Relaxed structures from a DFT study of an O vacancy near the interface of Al2O3 on Al0.25Ga0.75N(0001)

They can include metastable forms and reference structures, such as a clean host or a free molecule. Learned potentials proposed many of the starting structures, and made any amorphous part.

A reaction's end (Al71Ga56H6N75O78), relaxed in r2SCAN:
286
Lattice="11.4785 0 0 -0.4415 11.47 0 -0.3357 -0.4538 23.5157" pbc="T T T"
N 3.494 0.892 0.021
N 5.581 3.183 0.043
N 2.531 4.002 0.123
N 10.954 4.798 0.114
N 7.849 5.499 0.072
N 0.802 10.098 0.065
N 0.357 1.686 0.2
N 8.726 2.402 0.155
N 4.714 6.295 0.202
N 6.925 8.598 0.186
N 6.537 0.169 0.319
N 1.738 7.085 0.277
N 10.046 7.848 0.322
N 3.953 9.336 0.259
N 9.115 10.925 0.328
Al 5.176 1.463 0.731
Ga 2.182 2.183 0.726
Ga 7.352 3.724 0.691
Ga 10.478 3.011 0.751
Ga 4.323 4.47 0.767
Ga 1.223 5.258 0.806
Ga 9.576 6.005 0.81
Ga 6.541 6.767 0.78
Al 3.489 7.578 0.844
Ga 2.567 10.628 0.762
Ga 10.956 11.343 0.808
Al 8.285 0.722 0.881
Ga 0.357 8.357 0.851
Ga 8.671 9.094 0.898
Al 5.669 9.84 0.863
N 5.167 1.394 2.676
N 2.149 2.169 2.703
N 10.512 2.97 2.707
N 7.394 3.727 2.69
N 4.311 4.492 2.728
N 6.518 6.799 2.738
N 3.393 7.56 2.733
N 2.548 10.669 2.725
N 8.237 0.683 2.761
N 1.236 5.304 2.759
N 9.61 6.014 2.765
N 0.391 8.307 2.793
N 8.722 9.09 2.816
N 5.657 9.892 2.75
N 10.945 11.372 2.752
Al 6.498 0.184 3.34
Al 3.438 0.932 3.339
Ga 5.633 3.196 3.321
Ga 2.543 3.976 3.345
Ga 3.865 9.363 3.349
Ga 0.362 1.698 3.356
Ga 8.731 2.475 3.354
Ga 10.947 4.747 3.381
Ga 7.829 5.503 3.357
Ga 4.747 6.284 3.354
Al 1.679 7.045 3.376
Ga 10.067 7.807 3.383
Ga 6.949 8.579 3.405
Ga 0.804 10.114 3.398
Ga 9.16 10.891 3.392
N 6.514 0.174 5.241
N 3.398 0.893 5.258
N 0.308 1.718 5.318
N 8.778 2.473 5.314
N 5.637 3.214 5.282
N 2.536 3.974 5.299
N 10.922 4.701 5.342
N 7.805 5.542 5.312
N 4.786 6.311 5.314
N 1.658 7.031 5.275
N 10.031 7.835 5.336
N 3.832 9.381 5.302
N 0.82 10.121 5.346
N 9.167 10.834 5.346
N 6.983 8.558 5.358
Ga 8.279 0.675 5.921
Ga 5.171 1.427 5.899
Ga 2.093 2.191 5.949
Al 10.498 2.954 5.948
Ga 7.409 3.731 5.915
Ga 4.31 4.504 5.895
Ga 9.601 6.022 5.92
Al 6.522 6.801 5.908
Ga 3.418 7.576 5.923
Ga 0.344 8.321 5.943
Al 8.729 9.081 5.931
Ga 5.625 9.863 5.913
Al 2.545 10.627 5.926
Ga 11.385 -0.088 5.961
Ga 1.216 5.252 5.954
N 5.158 1.442 7.85
N 4.255 4.49 7.84
N 6.522 6.798 7.796
N 8.745 9.09 7.828
N 2.561 10.599 7.827
N -0.062 -0.061 7.922
N 8.278 0.696 7.88
N 2.054 2.227 7.934
N 10.49 2.895 7.86
N 7.432 3.695 7.869
N 1.24 5.22 7.93
N 9.613 6.007 7.863
N 3.416 7.614 7.88
N 0.346 8.305 7.895
N 5.573 9.866 7.862
Ga 5.62 3.234 8.436
Ga 4.747 6.294 8.419
Ga 6.951 8.608 8.435
Ga 6.495 0.182 8.495
Ga 3.396 0.914 8.502
Al 0.324 1.68 8.538
Al 8.738 2.438 8.456
Al 2.556 3.974 8.497
Ga 10.901 4.712 8.508
Ga 7.835 5.52 8.463
Ga 1.665 7.035 8.535
Ga 10.054 7.787 8.509
Al 3.845 9.368 8.477
Ga 0.804 10.084 8.545
Ga 9.187 10.878 8.498
N 8.756 2.446 10.34
N 4.753 6.274 10.339
N 5.594 3.274 10.373
N 2.625 3.989 10.424
N 7.807 5.534 10.413
N 6.92 8.681 10.37
N 3.842 9.401 10.376
N 9.204 10.873 10.446
N 6.45 0.188 10.456
N 3.377 0.88 10.471
N 0.299 1.67 10.492
N 10.854 4.678 10.476
N 1.672 7 10.521
N 10.055 7.755 10.455
N 0.85 10.033 10.513
Ga 7.401 3.714 10.902
Ga 5.133 1.511 11.02
Ga 2.093 2.209 11.026
Al 10.434 2.908 11.03
Al 4.369 4.561 10.995
Ga 1.191 5.182 10.982
Ga 6.49 6.851 10.957
Ga 3.476 7.585 10.992
Ga 8.726 9.092 10.98
Al 5.585 9.892 10.986
Ga 8.264 0.667 11.068
Al 2.552 10.597 11.12
Ga -0.068 -0.199 11.177
Ga 9.538 6.003 11.166
Ga 0.33 8.241 11.184
H 8.257 0.657 12.6
O 7.356 3.42 12.744
O 6.585 7.291 12.733
O 5.345 9.872 12.729
O 4.793 2.043 12.837
O 4.703 4.768 12.756
O 0.924 4.902 12.816
O 3.853 7.472 12.795
O 8.992 8.953 12.807
O 10.384 2.882 12.854
O 2.612 10.824 12.916
O 1.936 2.357 12.963
O 9.057 6.107 13.012
O -0.247 10.71 12.99
O 0.172 7.867 13.07
Al 0.529 3.316 13.613
Al 5.72 3.429 13.622
Al 8.13 7.608 13.572
Al 5.311 8.254 13.7
Al 8.749 2.881 13.771
Al 3.926 6.026 13.823
Al 4.189 10.7 13.828
Al 10.485 9.203 13.87
Al 3.397 2.161 13.972
Al 0.597 6.263 13.951
Al 1.594 -0.233 14.187
O 8.681 1.296 14.613
O 2.345 6.093 14.665
O 5.527 0.408 14.804
Al 9.462 5.756 14.796
O 6.938 8.546 14.754
O 0.394 0.939 14.933
O 4.205 3.524 14.853
O 5.077 6.744 14.927
O 4.24 9.285 14.872
O 3.077 0.76 15.024
O 9.14 3.995 15.049
O 9.541 7.659 14.987
O 6.768 2.944 15.064
O 9.474 10.212 15.088
Al 10.159 0.468 15.222
H 0.694 7.903 15.181
O 0.864 9.857 15.236
O 0.771 3.42 15.348
Al 7.039 1.092 15.423
O 7.547 5.87 15.501
H 0.404 7.34 15.604
Al 7.994 9.546 15.817
Al 6.493 7.22 16.011
Al 7.548 4.178 16.177
Al -0.158 4.746 16.304
Al 4.49 0.763 16.357
Al 2.35 6.31 16.442
O 7.26 11.017 16.386
Al 0.535 1.951 16.534
Al 4.392 3.87 16.596
Al 4.013 9.015 16.563
O 10.317 1.249 16.771
O 9.75 5.748 16.831
O 2.502 8.075 16.777
Al 1.022 9.187 16.822
Al 9.61 7.522 16.944
O 6.147 1.35 17.018
O 0.795 5.976 17.043
O 7.963 8.206 16.996
O 3.83 2.287 17.149
O 5.973 4.434 17.231
O 5.303 7.938 17.224
O 3.328 5.121 17.305
O 10.827 8.788 17.316
O 3.945 10.66 17.29
O -0.225 3.394 17.529
O 8.522 3.72 17.654
Al 7.16 0.297 17.916
O 1.496 1.312 17.946
Al 9.623 2.378 17.937
O 1.599 9.83 18.413
O 8.486 1.114 18.638
Al 9.092 5.258 18.572
Al 3.311 2.262 18.834
O 9.725 7.143 18.886
Al 5.074 7.586 18.95
Al 10.284 9.213 19.001
Al 1.521 -0.053 19.104
Al 5.909 4.558 19.056
O 5.898 10.717 19.078
O 2.114 3.591 19.202
Al 2.936 5.227 19.243
O 8.683 10.032 19.212
Al 4.077 10.579 19.21
O -0.627 10.928 19.199
Al 0.283 3.369 19.316
O 4.667 5.923 19.327
O 3.758 8.738 19.278
O 1.716 6.575 19.405
O 3.399 0.549 19.466
O 10.561 2.064 19.475
O 4.813 3.2 19.535
O 10.655 4.849 19.487
Al 1.963 8.374 19.548
Al 9.844 0.396 19.561
O 7.545 5.127 19.581
Al -0.158 6.577 19.685
Al 7.105 9.615 19.718
O 6.506 8.017 19.805
O 0.134 8.433 19.962
O 1.583 -0.319 21.03
O 6.715 1.993 21.225
O 0.55 3.527 21.211
O 3.053 5.031 21.177
O 3.986 10.547 21.191
O 9.292 0.532 21.29
O 3.412 2.212 21.428
Al 5.234 2.859 21.43
O 5.803 4.681 21.431
O 2.055 8.611 21.363
O 8.938 3.768 21.474
Al 7.596 5.05 21.522
O 10.823 6.287 21.454
O 7.227 9.686 21.493
Al 3.184 0.388 21.556
O 8.021 6.847 21.608
O 4.826 7.566 21.601
O 10.019 9.202 21.613
Al 0.478 9.534 21.63
Al 10.598 4.465 21.711
Al 8.335 2.04 21.772
Al 2.238 3.557 21.756
Al 4.473 5.817 21.846
Al 6.628 7.998 21.753
Al 3.68 8.936 21.908
Al 9.636 7.46 22.008
Al 8.743 10.399 22.023
H 0.018 1.209 22.693
H 6.229 -0.302 22.809
H 1.366 6.652 22.772

A reaction's end (Al71Ga56H6N75O78), relaxed in r2SCAN:
286
Lattice="11.4785 0 0 -0.4415 11.47 0 -0.3357 -0.4538 23.5157" pbc="T T T"
N 3.483 0.879 0.018
N 5.57 3.173 0.043
N 2.526 3.992 0.129
N 10.945 4.793 0.117
N 7.837 5.49 0.076
N 0.798 10.089 0.065
N 0.35 1.68 0.202
N 8.719 2.394 0.161
N 4.707 6.286 0.199
N 6.915 8.589 0.187
N 3.941 9.325 0.249
N 6.53 0.161 0.319
N 1.731 7.078 0.278
N 10.037 7.838 0.327
N 9.107 10.915 0.339
Al 5.165 1.453 0.729
Ga 2.176 2.173 0.728
Ga 7.343 3.714 0.693
Ga 10.471 3.005 0.753
Ga 4.317 4.464 0.77
Ga 1.216 5.251 0.805
Ga 9.568 5.997 0.813
Ga 6.53 6.76 0.782
Al 3.482 7.571 0.842
Ga 2.56 10.618 0.762
Ga 10.952 11.335 0.808
Al 8.277 0.715 0.885
Ga 0.35 8.351 0.851
Ga 8.662 9.084 0.902
Al 5.657 9.833 0.857
N 5.163 1.396 2.676
N 2.147 2.171 2.706
N 10.51 2.972 2.709
N 7.39 3.728 2.693
N 4.309 4.494 2.731
N 6.514 6.8 2.74
N 3.392 7.561 2.733
N 5.653 9.894 2.747
N 2.547 10.67 2.727
N 8.233 0.685 2.764
N 1.234 5.307 2.761
N 9.606 6.015 2.768
N 0.389 8.308 2.795
N 8.719 9.09 2.82
N 10.944 11.374 2.754
Al 6.494 0.186 3.34
Al 3.436 0.935 3.34
Ga 5.63 3.197 3.325
Ga 2.542 3.979 3.346
Ga 3.863 9.365 3.349
Ga 0.36 1.702 3.358
Ga 8.729 2.478 3.355
Ga 10.945 4.75 3.382
Ga 7.825 5.505 3.36
Ga 4.745 6.286 3.358
Al 1.678 7.048 3.377
Ga 10.065 7.808 3.385
Ga 6.945 8.582 3.406
Ga 0.803 10.117 3.398
Ga 9.158 10.893 3.391
N 6.515 0.185 5.242
N 3.4 0.907 5.261
N 0.312 1.733 5.32
N 8.78 2.485 5.316
N 5.638 3.225 5.287
N 2.54 3.987 5.302
N 10.926 4.714 5.343
N 7.808 5.553 5.316
N 4.79 6.322 5.32
N 1.663 7.043 5.277
N 10.034 7.845 5.338
N 3.836 9.392 5.304
N 0.824 10.133 5.348
N 9.17 10.847 5.345
N 6.986 8.569 5.359
Ga 8.282 0.688 5.92
Ga 5.174 1.439 5.903
Al 10.502 2.969 5.949
Ga 7.412 3.743 5.918
Ga 4.312 4.516 5.904
Ga 9.605 6.032 5.922
Al 6.527 6.814 5.913
Ga 3.424 7.588 5.926
Ga 0.347 8.332 5.943
Al 8.733 9.093 5.928
Ga 5.629 9.874 5.916
Al 2.55 10.641 5.926
Ga 11.388 -0.073 5.958
Ga 2.098 2.208 5.953
Ga 1.22 5.265 5.956
N 6.536 6.819 7.803
N 8.756 9.111 7.824
N 2.573 10.623 7.828
N -0.054 -0.033 7.918
N 8.285 0.718 7.88
N 5.164 1.462 7.855
N 2.065 2.258 7.942
N 10.498 2.922 7.863
N 7.438 3.716 7.874
N 4.261 4.513 7.853
N 1.249 5.243 7.932
N 9.622 6.022 7.866
N 3.429 7.635 7.883
N 0.353 8.326 7.896
N 5.584 9.885 7.866
Ga 5.628 3.254 8.441
Ga 4.761 6.317 8.427
Ga 6.967 8.631 8.44
Ga 6.503 0.203 8.497
Ga 3.402 0.94 8.506
Al 0.334 1.71 8.533
Al 8.746 2.461 8.457
Al 2.561 4.007 8.516
Ga 10.915 4.737 8.518
Ga 7.847 5.538 8.472
Ga 1.678 7.057 8.533
Ga 10.057 7.804 8.505
Al 3.855 9.39 8.479
Ga 0.813 10.112 8.531
Ga 9.196 10.899 8.491
N 8.771 2.476 10.342
N 4.778 6.303 10.349
N 5.606 3.296 10.379
N 7.826 5.554 10.424
N 10.061 7.771 10.45
N 6.949 8.715 10.375
N 3.857 9.43 10.38
N 9.221 10.906 10.437
N 6.461 0.215 10.459
N 3.38 0.919 10.479
N 0.314 1.715 10.484
N 2.628 4.043 10.456
N 10.877 4.71 10.489
N 1.692 7.04 10.515
N 0.86 10.077 10.493
Ga 7.413 3.736 10.914
Ga 5.142 1.534 11.024
Ga 2.1 2.256 11.035
Al 10.448 2.944 11.028
Al 4.393 4.59 11.004
Ga 1.192 5.247 11.033
Ga 6.52 6.883 10.964
Ga 3.497 7.613 10.998
Ga 8.76 9.128 10.995
Al 5.604 9.916 10.988
Ga 8.28 0.694 11.062
Ga 0.338 8.29 11.13
Al 2.561 10.628 11.116
Ga -0.051 -0.141 11.15
Ga 9.554 6.021 11.191
H 8.283 0.689 12.594
O 6.656 7.348 12.731
O 5.369 9.887 12.731
O 4.799 2.055 12.844
O 7.377 3.419 12.757
O 4.763 4.775 12.761
O 3.887 7.473 12.8
O 9.112 9.01 12.819
O 10.409 2.947 12.852
O 0.855 5.106 12.891
O 2.632 10.848 12.911
O 1.94 2.482 12.983
O 9.071 6.114 13.042
O 0.233 7.998 13.008
O -0.215 10.857 12.962
Al 5.745 3.422 13.634
Al 0.533 3.462 13.609
Al 8.214 7.691 13.561
Al 5.357 8.274 13.707
Al 8.777 2.873 13.768
Al 4.009 6.027 13.831
Al 4.204 10.703 13.823
Al 10.663 9.335 13.883
Al 3.403 2.196 13.974
Al 0.811 6.597 14.002
Al 1.615 -0.175 14.186
O 8.7 1.288 14.607
O 2.446 6.042 14.676
O 5.535 0.405 14.808
H 11.029 5.585 14.793
O 6.974 8.572 14.76
O 4.222 3.54 14.865
Al 9.248 5.74 14.86
O 5.144 6.776 14.91
O 4.248 9.291 14.871
O 3.078 0.781 15.012
O 0.413 0.947 14.987
O 9.464 7.573 15.027
O 6.768 2.915 15.08
O 9.136 3.976 15.064
O 0.759 9.837 15.106
O 9.51 10.206 15.094
Al 10.172 0.465 15.237
Al 7.057 1.068 15.426
O 0.665 3.47 15.355
H 0.578 7.507 15.374
O 7.493 5.803 15.589
Al 8.04 9.535 15.833
Al 6.514 7.244 16.029
Al 7.498 4.109 16.246
Al 4.507 0.753 16.361
Al -0.215 4.696 16.413
Al 2.311 6.272 16.442
O 7.293 11.008 16.39
Al 0.516 1.944 16.551
Al 4.378 3.856 16.617
Al 0.952 8.963 16.617
Al 4.01 9.002 16.564
O 2.533 8.023 16.742
O 10.298 1.236 16.791
O 9.738 5.688 16.822
Al 9.592 7.466 16.949
O 6.165 1.329 17.024
O 7.95 8.189 17.017
O 3.832 2.265 17.149
O 0.791 5.885 17.095
O 5.302 7.93 17.231
O 5.953 4.375 17.281
O 3.317 5.101 17.318
O 10.771 8.751 17.274
O 3.958 10.651 17.288
O -0.236 3.342 17.582
O 8.518 3.683 17.688
Al 7.169 0.269 17.921
O 1.511 1.308 17.94
Al 9.612 2.34 17.98
O 1.53 9.749 18.282
Al 9.073 5.23 18.609
O 8.481 1.079 18.67
Al 3.275 2.226 18.825
O 9.704 7.059 18.864
Al 10.315 9.241 18.942
Al 1.538 -0.121 19.021
Al 5.054 7.569 18.951
Al 5.88 4.531 19.103
O 5.913 10.681 19.076
O 2.097 3.568 19.218
Al 2.909 5.211 19.242
O 8.701 10 19.22
Al 4.096 10.56 19.21
O -0.625 10.937 19.157
O 4.643 5.908 19.34
O 3.737 8.733 19.262
O 3.388 0.503 19.442
Al 0.275 3.332 19.362
O 1.698 6.565 19.404
O 10.547 2.035 19.518
O 10.642 4.808 19.521
Al 1.929 8.372 19.491
Al 9.845 0.368 19.588
O 4.785 3.165 19.553
O 7.526 5.1 19.599
Al -0.174 6.554 19.681
Al 7.12 9.574 19.711
O 6.491 7.988 19.807
O 0.097 8.416 19.935
O 1.576 -0.363 20.994
O 6.705 1.972 21.234
O 0.54 3.5 21.238
O 3.034 5.012 21.181
O 3.983 10.529 21.189
O 9.284 0.507 21.308
O 2.034 8.59 21.33
O 3.39 2.177 21.428
Al 5.216 2.829 21.434
O 5.787 4.66 21.423
Al 3.162 0.356 21.545
O 8.925 3.752 21.486
Al 7.583 5.034 21.535
O 10.815 6.278 21.455
O 7.231 9.659 21.488
O 8.013 6.831 21.613
O 4.811 7.552 21.598
O 10.022 9.19 21.636
Al 0.467 9.513 21.623
Al 10.587 4.455 21.711
Al 8.326 2.022 21.779
Al 2.232 3.534 21.763
Al 4.456 5.802 21.84
Al 6.615 7.98 21.755
Al 3.656 8.916 21.894
Al 9.627 7.45 22.012
Al 8.737 10.375 22.036
H 0.01 1.206 22.696
H 6.221 -0.306 22.808
H 1.359 6.645 22.772

A reaction's end (Al71Ga56H6N75O78), relaxed in HSE06:
286
Lattice="11.4785 0 0 -0.4415 11.47 0 -0.3357 -0.4538 23.5157" pbc="T T T"
N 3.492 0.892 0.022
N 5.578 3.184 0.051
N 2.529 4.002 0.122
N 10.954 4.797 0.12
N 7.846 5.499 0.078
N 0.802 10.098 0.07
N 0.357 1.686 0.209
N 8.725 2.402 0.162
N 4.712 6.296 0.206
N 6.922 8.598 0.19
N 6.535 0.168 0.326
N 1.736 7.086 0.285
N 10.044 7.848 0.325
N 3.949 9.336 0.259
N 9.115 10.926 0.328
Al 5.173 1.463 0.734
Ga 2.182 2.183 0.729
Ga 7.349 3.723 0.693
Ga 10.477 3.01 0.757
Ga 4.319 4.471 0.769
Ga 1.223 5.258 0.808
Ga 9.575 6.005 0.81
Ga 6.538 6.768 0.782
Al 3.488 7.579 0.848
Ga 2.566 10.629 0.763
Ga 10.955 11.344 0.812
Al 8.283 0.721 0.885
Ga 0.356 8.357 0.854
Ga 8.669 9.096 0.898
Al 5.666 9.839 0.867
N 5.165 1.396 2.679
N 2.148 2.171 2.706
N 10.511 2.971 2.712
N 7.392 3.727 2.693
N 4.309 4.493 2.73
N 6.516 6.799 2.74
N 3.393 7.562 2.737
N 2.546 10.67 2.726
N 8.237 0.683 2.764
N 1.235 5.303 2.762
N 9.608 6.015 2.766
N 0.389 8.308 2.796
N 8.721 9.09 2.817
N 5.655 9.891 2.753
N 10.944 11.372 2.756
Al 6.496 0.183 3.339
Al 3.436 0.932 3.34
Ga 5.631 3.196 3.322
Ga 2.543 3.977 3.348
Ga 3.862 9.366 3.35
Ga 0.36 1.698 3.358
Ga 8.729 2.476 3.354
Ga 10.945 4.748 3.383
Ga 7.827 5.504 3.357
Ga 4.746 6.285 3.355
Al 1.677 7.045 3.377
Ga 10.065 7.807 3.385
Ga 6.949 8.579 3.406
Ga 0.804 10.116 3.4
Ga 9.159 10.889 3.394
N 6.514 0.175 5.241
N 3.396 0.895 5.26
N 0.307 1.719 5.319
N 8.775 2.474 5.315
N 5.635 3.215 5.282
N 2.535 3.975 5.301
N 10.921 4.704 5.343
N 7.804 5.543 5.312
N 4.784 6.312 5.315
N 1.657 7.032 5.277
N 10.031 7.836 5.337
N 3.831 9.382 5.302
N 0.819 10.122 5.347
N 9.167 10.835 5.347
N 6.982 8.559 5.358
Ga 8.279 0.676 5.92
Ga 5.17 1.428 5.897
Ga 2.09 2.193 5.95
Al 10.497 2.955 5.946
Ga 7.407 3.732 5.914
Ga 4.309 4.505 5.896
Ga 9.598 6.024 5.921
Al 6.521 6.802 5.908
Ga 3.418 7.578 5.922
Ga 0.343 8.322 5.943
Al 8.728 9.081 5.931
Ga 5.623 9.864 5.911
Al 2.544 10.627 5.925
Ga 11.384 -0.086 5.963
Ga 1.215 5.252 5.954
N 5.156 1.443 7.848
N 4.254 4.492 7.84
N 6.521 6.799 7.797
N 8.744 9.093 7.829
N 2.559 10.601 7.827
N -0.062 -0.06 7.923
N 8.276 0.697 7.878
N 2.053 2.228 7.934
N 10.49 2.898 7.859
N 7.429 3.698 7.868
N 1.239 5.222 7.93
N 9.612 6.008 7.863
N 3.416 7.614 7.879
N 0.345 8.306 7.894
N 5.573 9.868 7.86
Ga 5.617 3.235 8.435
Ga 4.746 6.295 8.419
Ga 6.95 8.61 8.431
Ga 6.493 0.183 8.494
Ga 3.395 0.915 8.499
Al 0.322 1.682 8.537
Al 8.737 2.441 8.45
Al 2.555 3.976 8.496
Ga 10.9 4.713 8.506
Ga 7.835 5.521 8.462
Ga 1.665 7.037 8.533
Ga 10.053 7.789 8.506
Al 3.845 9.369 8.472
Ga 0.805 10.085 8.543
Ga 9.187 10.881 8.495
N 8.755 2.453 10.332
N 4.754 6.274 10.339
N 5.593 3.274 10.371
N 2.623 3.99 10.423
N 7.805 5.536 10.411
N 6.921 8.684 10.366
N 3.84 9.401 10.371
N 9.205 10.875 10.444
N 6.449 0.191 10.453
N 3.375 0.883 10.467
N 0.299 1.672 10.492
N 10.853 4.682 10.472
N 1.673 7 10.518
N 10.054 7.757 10.451
N 0.849 10.032 10.51
Ga 7.399 3.716 10.9
Ga 5.131 1.511 11.015
Ga 2.091 2.211 11.026
Al 10.433 2.913 11.024
Al 4.37 4.561 10.995
Ga 1.19 5.184 10.977
Ga 6.491 6.856 10.956
Ga 3.477 7.585 10.987
Ga 8.727 9.095 10.979
Al 5.583 9.894 10.981
Ga 8.266 0.674 11.055
Al 2.552 10.599 11.114
Ga -0.066 -0.198 11.173
Ga 9.534 6.006 11.163
Ga 0.329 8.241 11.182
H 8.264 0.687 12.594
O 7.351 3.417 12.739
O 6.592 7.305 12.728
O 5.337 9.878 12.724
O 4.792 2.038 12.831
O 10.381 2.886 12.849
O 4.699 4.763 12.761
O 0.919 4.904 12.811
O 3.862 7.474 12.787
O 9.004 8.956 12.806
O 2.611 10.825 12.91
O 1.937 2.362 12.966
O 9.056 6.117 13.011
O -0.241 10.713 12.987
O 0.174 7.865 13.068
Al 0.524 3.322 13.608
Al 5.717 3.419 13.622
Al 8.137 7.617 13.568
Al 5.315 8.261 13.694
Al 8.741 2.88 13.769
Al 3.934 6.036 13.817
Al 4.183 10.705 13.827
Al 0.593 6.259 13.949
Al 10.499 9.206 13.87
Al 3.401 2.148 13.968
Al 1.593 -0.244 14.187
O 8.688 1.295 14.61
O 2.352 6.091 14.656
O 5.533 0.408 14.8
Al 9.455 5.761 14.794
O 6.945 8.55 14.75
O 0.404 0.927 14.948
O 4.213 3.501 14.857
O 5.083 6.756 14.919
O 4.245 9.29 14.87
O 3.088 0.741 15.015
O 9.133 4.002 15.041
O 9.539 7.66 14.989
O 6.778 2.94 15.059
O 9.483 10.214 15.083
Al 10.165 0.468 15.223
H 0.688 7.896 15.175
O 0.851 9.84 15.227
O 0.749 3.413 15.344
Al 7.046 1.087 15.417
O 7.545 5.872 15.514
H 0.41 7.337 15.615
Al 8.008 9.542 15.808
Al 6.497 7.23 16.004
Al 7.552 4.178 16.175
Al -0.162 4.742 16.301
Al 4.502 0.755 16.353
Al 2.354 6.302 16.432
O 7.273 11.013 16.376
Al 0.531 1.95 16.539
Al 4.397 3.855 16.599
Al 4.015 9.01 16.559
O 10.318 1.255 16.768
O 9.753 5.742 16.826
O 2.505 8.07 16.768
Al 1.019 9.171 16.813
Al 9.608 7.514 16.945
O 6.156 1.337 17.01
O 0.799 5.972 17.024
O 7.966 8.209 16.991
O 3.837 2.272 17.153
O 5.975 4.418 17.234
O 5.304 7.936 17.223
O 3.329 5.11 17.3
O 10.825 8.781 17.319
O 3.949 10.654 17.29
O -0.221 3.394 17.532
O 8.527 3.719 17.652
Al 7.169 0.284 17.906
Al 9.625 2.377 17.937
O 1.495 1.318 17.957
O 1.589 9.822 18.405
O 8.491 1.104 18.63
Al 9.094 5.252 18.573
Al 3.303 2.256 18.833
O 9.723 7.128 18.88
Al 5.071 7.588 18.949
Al 10.291 9.22 18.998
Al 1.524 -0.059 19.103
Al 5.906 4.556 19.056
O 5.903 10.712 19.073
O 2.114 3.59 19.211
Al 2.936 5.224 19.242
O 8.689 10.027 19.227
Al 4.078 10.575 19.206
O -0.627 10.932 19.199
Al 0.281 3.368 19.318
O 4.665 5.924 19.32
O 3.753 8.737 19.276
O 1.71 6.573 19.4
O 3.396 0.542 19.465
O 10.556 2.066 19.474
O 4.807 3.204 19.538
O 10.654 4.846 19.489
Al 1.957 8.372 19.547
Al 9.843 0.397 19.564
O 7.543 5.117 19.583
Al -0.165 6.573 19.686
Al 7.107 9.615 19.724
O 6.496 8.023 19.811
O 0.128 8.429 19.965
O 1.584 -0.326 21.029
O 6.715 2.009 21.235
O 0.549 3.529 21.212
O 3.055 5.03 21.177
O 3.983 10.543 21.189
O 9.285 0.534 21.291
O 3.412 2.208 21.428
Al 5.23 2.865 21.432
O 5.799 4.685 21.435
O 2.051 8.608 21.361
O 8.937 3.769 21.485
Al 7.593 5.048 21.526
O 10.813 6.284 21.453
O 7.229 9.683 21.497
Al 3.183 0.383 21.555
O 8.015 6.846 21.612
O 4.822 7.566 21.606
O 10.022 9.202 21.623
Al 0.477 9.533 21.634
Al 10.597 4.465 21.715
Al 8.331 2.043 21.782
Al 2.239 3.556 21.751
Al 6.624 7.998 21.757
Al 4.47 5.817 21.851
Al 3.675 8.935 21.907
Al 9.631 7.46 22.011
Al 8.743 10.399 22.023
H 0.016 1.21 22.705
H 6.227 -0.305 22.818
H 1.369 6.655 22.782
